Computed values

orthorhombic Sc₅BiSe₄ (space group Immm, #71), -1% biaxial strain in the (001) plane by DFT-PBEsol → electronic DOS in a window of about ±0.2 eV centered on the Fermi energy 0.547 states/eV per atom, strain energy per atom 1.892 meV/atom, average of the two in-plane principal stresses (tension taken as positive) -1.524 GPa
tetragonal YMnPdGe₂ (space group I4̄m2, #119) by GAM → electronic DOS in a window of about ±0.2 eV centered on the Fermi energy 0.491 states/eV per atom, spin polarization near EF -31.43 %, maximum site-projected spin moment 3.859 μB
tetragonal TaV₅Rh₂ (space group P4̄m2, #115) by DFT-PBEsol (remark: doubtful: the average over energy may be far from the value at the Fermi level itself, and can even change the other way) → electronic DOS in a window of about ±0.2 eV centered on the Fermi energy 0.818 states/eV per atom
tetragonal PtTiGeSi (space group P4mm, #99) by TM → electronic DOS in a window of about ±0.2 eV centered on the Fermi energy 0.693 states/eV per atom, Fermi-surface average of vF 4.097 10⁵ m/s
cubic K₂ZrTaS₆ (space group Fm3̄m, #225) by DFT-r2SCAN → electronic DOS in a window of about ±0.2 eV centered on the Fermi energy 0.364 states/eV per atom, Hill shear modulus 40.40 GPa, E_VRH 103.2 GPa, c11 171.1 GPa, c12 30.42 GPa, c44 27.39 GPa
tetragonal Ba₃LiMg₄ (space group P4/mmm, #123) by DFT-HSE06 → electronic DOS in a window of about ±0.2 eV centered on the Fermi energy 0.658 states/eV per atom
Zr3S4SeTe (space group P3m1) by r²SCAN+D3(BJ) → electronic DOS in a window of about ±0.2 eV centered on the Fermi energy 0.194 states/eV per atom
hexagonal LiZrPd₂ (space group P6₃/mmc, #194) by DFT-PBEsol → electronic DOS in a window of about ±0.2 eV centered on the Fermi energy 0.497 states/eV per atom, Hill shear modulus 44.48 GPa, E_VRH 119.2 GPa, c11 168.5 GPa, c12 92.43 GPa, c13 92.87 GPa
tetragonal Mn₂Cu₂N (space group P4/mmm, #123) by DFT-PBEsol → electronic DOS in a window of about ±0.2 eV centered on the Fermi energy 0.684 states/eV per atom, spin polarization near EF -14.63 %, maximum site-projected spin moment 3.613 μB, E_MAE (easy axis > 0) 0.065 meV/atom, E_MCA/V (easy axis positive) 0.939 MJ/m³, orbital moment of the most magnetic element 0.014 μB
BaBiS3 (space group P-1) by DFT-PBEsol → electronic DOS in a window of about ±0.2 eV centered on the Fermi energy 0.193 states/eV per atom
Ti5Mo4 (space group P-3m1) by HISS → electronic DOS in a window of about ±0.2 eV centered on the Fermi energy 0.665 states/eV per atom
NiAs-type NbS by HSEsol → electronic DOS in a window of about ±0.2 eV centered on the Fermi energy 0.510 states/eV per atom, Fermi-surface average of vF 7.201 10⁵ m/s
NbCrF6 (space group P4/mmm), on the lattice of NbMoF6 by vdW-DF-cx → electronic DOS in a window of about ±0.2 eV centered on the Fermi energy 0.782 states/eV per atom, spin polarization near EF 38.30 %, maximum site-projected spin moment 3.553 μB
orthorhombic ordered LaHg₃Si₀.₅Ge₀.₅ (space group Amm2, #38) by r²SCAN+SOC → electronic DOS in a window of about ±0.2 eV centered on the Fermi energy 0.298 states/eV per atom
trigonal PdNi₃Au₃In₃ (space group P3m1, #156), -2.4% biaxial strain in the (0001) plane by DFT-PBEsol → electronic DOS in a window of about ±0.2 eV centered on the Fermi energy 0.498 states/eV per atom, strain energy per atom 15.23 meV/atom, average of the two in-plane principal stresses (tension taken as positive) -6.058 GPa
trigonal ordered SnS₁.₅Te₀.₅ (space group P3m1, #156) by r²SCAN+D3(BJ) → electronic DOS in a window of about ±0.2 eV centered on the Fermi energy 0.209 states/eV per atom, Hill shear modulus 15.32 GPa, E_VRH 39.58 GPa, c11 92.21 GPa, c12 39.88 GPa, c13 13.31 GPa
orthorhombic PtCuAl₂ (space group Imm2, #44) by optB88-vdW → electronic DOS in a window of about ±0.2 eV centered on the Fermi energy 0.340 states/eV per atom, Fermi-surface average of vF 7.749 10⁵ m/s
Sc4TiSe3 (space group Cmmm) by DFT-PBEsol (remark: not the ground state) → electronic DOS in a window of about ±0.2 eV centered on the Fermi energy 0.755 states/eV per atom, spin polarization near EF 9.32 %, maximum site-projected spin moment 1.614 μB
monoclinic CoTi₂S₄ (space group C2/m, #12) by DFT-PBEsol → electronic DOS in a window of about ±0.2 eV centered on the Fermi energy 0.574 states/eV per atom
monoclinic K₂N₂F (space group C2/m, #12) by MS1 → electronic DOS in a window of about ±0.2 eV centered on the Fermi energy 0.484 states/eV per atom
orthorhombic Mg₃InTe₄ (space group Cmmm, #65) by DFT-r2SCAN → electronic DOS in a window of about ±0.2 eV centered on the Fermi energy 0.176 states/eV per atom
tetragonal Ag₂HgSbTe₄ (space group I4̄2m, #121) by BEEF-vdW → electronic DOS in a window of about ±0.2 eV centered on the Fermi energy 0.463 states/eV per atom
tetragonal IrCu₂Ni (space group I4/mmm, #139) by DFT-r2SCAN (remark: doubtful: the average over energy may be far from the value at the Fermi level itself, and can even change the other way) → electronic DOS in a window of about ±0.2 eV centered on the Fermi energy 1.314 states/eV per atom
tetragonal YSn₂ (space group I4₁/amd, #141) by DFT (LDA) → electronic DOS in a window of about ±0.2 eV centered on the Fermi energy 0.454 states/eV per atom
Ti3NbRu3Co (space group P4mm) by DFT-HSE06 → electronic DOS in a window of about ±0.2 eV centered on the Fermi energy 0.231 states/eV per atom, spin polarization near EF 13.30 %, maximum site-projected spin moment 1.880 μB
trigonal La₂Cu₆Ga (space group P3̄m1, #164) by DFT-r2SCAN → electronic DOS in a window of about ±0.2 eV centered on the Fermi energy 0.480 states/eV per atom
hexagonal ZnAuSb (space group P6₃mc, #186), +1.5% biaxial strain in the (0001) plane by DFT-HSE06 → electronic DOS in a window of about ±0.2 eV centered on the Fermi energy 0.252 states/eV per atom
hexagonal WC (space group P6̄m2, #187), +2.4% uniaxial strain along [1-100] by HSEsol → electronic DOS in a window of about ±0.2 eV centered on the Fermi energy 0.100 states/eV per atom, strain energy per atom 12.81 meV/atom, tension-positive uniaxial stress 16.70 GPa
tetragonal ScRu₂As₂ (space group I4/mmm, #139) by DFT-PBEsol → electronic DOS in a window of about ±0.2 eV centered on the Fermi energy 0.454 states/eV per atom
monoclinic Hf₄TiVN₄ (space group Cm, #8) by v2-sregTM → electronic DOS in a window of about ±0.2 eV centered on the Fermi energy 0.469 states/eV per atom
trigonal RuNb₃C₂N₂ (space group P3m1, #156), on the lattice of TaNb3C2N2 by GAM → electronic DOS in a window of about ±0.2 eV centered on the Fermi energy 0.495 states/eV per atom
HfTa3Cr4 (space group P4/mmm) by DFT-PBEsol → electronic DOS in a window of about ±0.2 eV centered on the Fermi energy 1.284 states/eV per atom